DFT results

Within SevenNet-0 (machine-learned potential), Fe6Al3InSi6 (P1, #1) is found to have a transverse speed of sound in a polycrystal of 2.723 km/s and an elastic Debye temperature of 392.3 K.
Within PET-MAD-S 1.6 (machine-learned potential), Ag8AlGa3 (Cm, #8) is found to have a transverse speed of sound in a polycrystal of 1.243 km/s and an elastic Debye temperature of 163.6 K.